Simulation summary

Si(111), with one H on each top Si atom, etch step (*Si)3Si(NH2) + HCl(g) → (*Si)2SiCl(NH2) + *SiH (HCl breaking the Si-Si back bond), 1.15 nm² cell; HSE06-D3(BJ)//r2SCAN+rVV10 with a ωB97M-V cluster correction (remark: r2SCAN+rVV10 missed its lab check on barriers; a lower path may exist); barrier height ΔE‡ above the adsorbed pre-reaction complex 1.78 eV; barrier height relative to the separated reactants 1.52 eV; E_a,rev 1.57 eV
methylated amorphous SiO2 (a model of SiOCH), with 2.8 Si-CH3 and 1.4 OH per nm², reaction OH* + AcOH → OAc* + H2O (AcOH = acetic acid), 1.45 nm² cell; r2SCAN+rVV10 (remark: this method missed its lab check on barriers; a lower, reacted state exists; one patch of a glass that a learned potential made; the slab may have a lower form); barrier height measured from the adsorbed state 0.83 eV